First-principles data

We ran RPBE on orthorhombic NiHg<sub>3</sub>(010) surface (space group Fmmm, #69) (slab: large) (remark: relaxed again to a volume 10% larger than its try's) and found that its adsorption energy of H by RPBE is 0.25 eV.
When the (0001) surface of LiMg3Ir2GaGe (space group P-3m1) (slab: large) is calculated with RPBE, the adsorption energy of H by RPBE is -0.39 eV, the adsorption energy of CH3 by RPBE is 0.96 eV and the adsorption energy of H less that of CH3 by RPBE is -1.34 eV.
We ran RPBE on rhombohedral ScHfTi<sub>2</sub>N<sub>4</sub>(01-18) surface (space group R-3m, #166) (slab: large) and found that its adsorption energy of H by RPBE is -0.26 eV.
We ran RPBE on tetragonal TiW<sub>2</sub>Au(110) surface (space group P4/nmm, #129) (slab: large) and found that its adsorption energy of H by RPBE is -0.81 eV.
When TiRu2OsAl2 (space group P-3m1) is calculated with RPBE, the adsorption energy of H by RPBE is -0.85 eV.
We ran RPBE on rhombohedral Mg<sub>4</sub>Cr<sub>3</sub>TiN<sub>8</sub>(01-12) surface (space group R-3m, #166) (slab: large) (remark: relaxed again into space group C2) and found that its adsorption energy of H by RPBE is -0.94 eV, its adsorption energy of Cl by RPBE is -0.98 eV and its adsorption energy of H less that of Cl by RPBE is 0.04 eV.
When orthorhombic IrGe(011) surface (space group Pnma, #62) is calculated with RPBE, the adsorption energy of H by RPBE is -0.36 eV, the adsorption energy of OH by RPBE is -0.08 eV and the adsorption energy of H less that of OH by RPBE is -0.28 eV.
We ran RPBE on monoclinic Co<sub>7</sub>Si<sub>18</sub> (space group C2/m, #12) and found that its adsorption energy of H by RPBE is -0.30 eV.
We ran RPBE on monoclinic MnFe<sub>3</sub>GeAs<sub>3</sub>(10-1) surface (space group Pm, #6) (slab: large) and found that its adsorption energy of H by RPBE is -0.14 eV, its adsorption energy of S by RPBE is -0.95 eV and its adsorption energy of H less that of S by RPBE is 0.82 eV.
When tetragonal Mn<sub>2</sub>Pd<sub>7</sub>I(001) surface (space group I4/mmm, #139) (slab: large) is calculated with RPBE, the adsorption energy of H by RPBE is 0.10 eV, the adsorption energy of CO by RPBE is -0.01 eV and the adsorption energy of H less that of CO by RPBE is 0.11 eV.
We ran RPBE on rhombohedral Ni<sub>2</sub>AuSn<sub>4</sub>(0001) surface (space group R-3m, #166) (slab: large) and found that its adsorption energy of H by RPBE is 0.15 eV, its adsorption energy of CO by RPBE is -0.53 eV and its adsorption energy of H less that of CO by RPBE is 0.68 eV.
We ran RPBE on triclinic Cu<sub>24</sub>AsSe<sub>9</sub>S<sub>2</sub>(001) surface (space group P1, #1) (remark: relaxed again to a volume 9% larger than its try's) and found that its adsorption energy of H by RPBE is 0.60 eV, its adsorption energy of CO by RPBE is -0.35 eV and its adsorption energy of H less that of CO by RPBE is 0.95 eV.